{"compound": "strontium zirconium titanium oxide (Sr2ZrTiO6)", "space_group": "Fm-3m", "method": "PBE", "remark": "without LO-TO splitting", "ω_max(Γ) [1/cm]": 814}